First-principles data

Na5LiNi2(CO3)2(PO4)2 (Pm); r²SCAN+U; formation energy -2.12 eV/atom
Sn4AsTe2Se (P2/m); r²SCAN+rVV10; imaginary dielectric function ε2 (interband only) at 3 eV 16; imaginary dielectric function ε2 (interband only) at 5 eV 3.1
YBi2O4At (P4/mmm); DFT-r2SCAN; mn* parallel to the (001) plane 0.14 m₀; c-axis electron effective mass 0.47 m₀
C16H17NO3S (P-1); r²SCAN+rVV10; mh at 2° to [100] 11 m₀
Ag3Au (I4/mmm); DFT-r2SCAN; plasma frequency 8.46 eV; root-mean-square Fermi velocity 13.7 ×10⁵ m/s; bulk resistivity × electron mean free path 9.55 ×10⁻¹⁶ Ω m²; minimum plasma frequency 8.37 eV; ωp,max 8.65 eV; ρ0λ along the best axis 9.05 ×10⁻¹⁶ Ω m²
τ-zirconium(IV) hydrogen phosphate; DFT-r2SCAN; E above hull 2 meV atom⁻¹; cohesive energy 5.51 eV/atom; mass per unit volume 2.71 g/cc [measured: Zr(HPO4)2 (γ): density 2.79 g/cm³]
Cs4RbK3Cl8 (R-3m); DFT-HSE06; calculated band gap 6.31 eV
(H3O)Cr(H5O2)F5·2H2O (Pc); r²SCAN+U+rVV10; average electron effective mass 1.60 m₀